DFT results

Task: estimate the DFT (PBEsol) result for TlPbGeO3F [P-6m2].
Answer: directional harmonic mean hole mass ⟨1/m$_{h}$*⟩⁻¹ 1.114 m_e

Task: estimate the DFT-LDA result for BeCd$_{2}$Se$_{2}$Te [P3m1, #156] (on the lattice of BeZn2Se2Te).
Answer: directional harmonic mean hole mass ⟨1/m$_{h}$*⟩⁻¹ 0.246 m_e

Q: What does HSE06+D3 give for CClN [Pmmn, #59] (remark: doubtful)?
A: The directional harmonic mean hole mass ⟨1/m$_{h}$*⟩⁻¹ is 4.488 m_e.

Task: estimate the DFT (PBEsol) result for Cs$_{2}$PdTe$_{2}$ [Immm, #71].
Answer: directional harmonic mean hole mass ⟨1/m$_{h}$*⟩⁻¹ 0.625 m_e

Task: estimate the LAK result for In3Y4BN8 [P3m1].
Answer: directional harmonic mean hole mass ⟨1/m$_{h}$*⟩⁻¹ 4.701 m_e

Q: What does r2SCAN meta-GGA give for AlAsIn$_{3}$P$_{3}$ [P3m1, #156] (-0.75% biaxial strain in the (0001) plane)?
A: The directional harmonic mean hole mass ⟨1/m$_{h}$*⟩⁻¹ is 0.223 m_e, the E(ε) − E(0) is 1.374 meV/atom and the mean in-plane stress σ$_{∥}$ (positive = tensile) is -1.158 GPa.

Q: What does r2SCAN meta-GGA give for GeN$_{8}$Si$_{2}$Sn$_{3}$ [Cm, #8]?
A: The directional harmonic mean hole mass ⟨1/m$_{h}$*⟩⁻¹ is 0.707 m_e.

Q: What does r2SCAN+D3(BJ) give for rhombohedral bismuth telluride [R$\bar{3}$m, #166] (+2.4% uniaxial strain along [0001])?
A: The directional harmonic mean hole mass ⟨1/m$_{h}$*⟩⁻¹ is 0.254 m_e.
In experiments on unstrained Bi2Te3 (R-3m), the hole mass is 0.2 m_e (300 K).

Task: estimate the r2SCAN+D3(BJ) result for ClH$_{3}$Pb [Cmc2$_{1}$, #36] (at 1 GPa) (remark: doubtful).
Answer: directional harmonic mean hole mass ⟨1/m$_{h}$*⟩⁻¹ 1.254 m_e

Task: estimate the vdW-DF-cx result for MnSe$_{2}$Te$_{2}$Zn$_{3}$ [Cmm2, #35] (remark: not the ground state).
Answer: directional harmonic mean hole mass ⟨1/m$_{h}$*⟩⁻¹ 0.278 m_e and largest atomic spin magnetic moment 3.978 μ_B

Q: What does DFT (PBEsol) give for Rb4CuAu3O8 [Cm] (remark: doubtful)?
A: The directional harmonic mean hole mass ⟨1/m$_{h}$*⟩⁻¹ is 2.105 m_e.

Q: What does DFT (PBEsol) give for K$_{2}$O$_{6}$TiZr [Cm, #8] (+0.8% uniaxial strain along [100]) (remark: doubtful)?
A: The directional harmonic mean hole mass ⟨1/m$_{h}$*⟩⁻¹ is 4.181 m_e.

Q: What does rVV10 give for Cd$_{2}$Cl$_{6}$Mg [C2/m, #12] (on the lattice of MgZn2Cl6) (remark: doubtful)?
A: The directional harmonic mean hole mass ⟨1/m$_{h}$*⟩⁻¹ is 3.072 m_e.

Task: estimate the r2SCAN meta-GGA result for CaBrCl (calcium bromide chloride) [Cmmm, #65].
Answer: directional harmonic mean hole mass ⟨1/m$_{h}$*⟩⁻¹ 2.076 m_e

Task: estimate the r2SCAN meta-GGA result for C2H2N4O12 [P21/c] (+2.4% biaxial strain in the (010) plane) (remark: doubtful).
Answer: directional harmonic mean hole mass ⟨1/m$_{h}$*⟩⁻¹ 5.163 m_e

Q: What does HSE06 hybrid DFT give for In$_{2}$O$_{6}$PbSn [R$\bar{3}$, #148] (at 1.5 GPa) (remark: doubtful)?
A: The directional harmonic mean hole mass ⟨1/m$_{h}$*⟩⁻¹ is 1.455 m_e.

Q: What does GLLB-SC give for Tl2PbBr4 [C2/m]?
A: The directional harmonic mean hole mass ⟨1/m$_{h}$*⟩⁻¹ is 0.610 m_e.

Task: estimate the DFT (PBEsol) result for Ca$_{5}$Se$_{6}$Sr [C2/m, #12].
Answer: directional harmonic mean hole mass ⟨1/m$_{h}$*⟩⁻¹ 0.379 m_e

Q: What does GLLB-SC give for PbZrSe3 [Pnma]?
A: The directional harmonic mean hole mass ⟨1/m$_{h}$*⟩⁻¹ is 0.919 m_e.

Q: What does r2SCAN+rVV10 give for SnC2N2Te2 [P-1]?
A: The directional harmonic mean hole mass ⟨1/m$_{h}$*⟩⁻¹ is 0.493 m_e.

Task: estimate the r2SCAN meta-GGA result for HfO$_{6}$SnZr [P3m1, #156].
Answer: directional harmonic mean hole mass ⟨1/m$_{h}$*⟩⁻¹ 0.963 m_e

Q: What does DFT-LDA give for C$_{15}$H$_{10}$O$_{2}$ [P$\bar{1}$, #2]?
A: The directional harmonic mean hole mass ⟨1/m$_{h}$*⟩⁻¹ is 2.324 m_e.

Q: What does r2SCAN meta-GGA give for GeIn$_{2}$O$_{5}$Sn [P3m1, #156]?
A: The directional harmonic mean hole mass ⟨1/m$_{h}$*⟩⁻¹ is 1.037 m_e.

Task: estimate the LAK result for C$_{5}$FeO$_{5}$ [C2/c, #15] (at 1 GPa) (remark: doubtful).
Answer: directional harmonic mean hole mass ⟨1/m$_{h}$*⟩⁻¹ 5.838 m_e